Simulation summary

With HSE06, we obtain for LuYCsF7 [No. 38] a computed band gap Eg of 8.88 eV.
With PBEsol, we obtain for chalcopyrite CuBSe2 [I-42d] (-4.5% uniaxial strain along [001]) a lowest optical-branch frequency at the BZ center (negative for an imaginary mode) of 65.77 cm^-1, an average κL at 300 K of 5.889 W/m-K, a lattice thermal conductivity κ⊥ (normal to c) at 300 K of 5.809 W/m-K, a κL,c(300 K) of 6.052 W/m-K and a κl,avg (300 K, no isotope scattering) of 6.184 W/m-K.
With r²SCAN+rVV10, we obtain for Pt2ZrMgSr [No. 119] an electronic density of states near the Fermi level (within about 0.2 eV) of 0.725 states/eV per atom.
With HSE06, we obtain for TeSe2 [No. 43] a computed band gap Eg of 0.54 eV.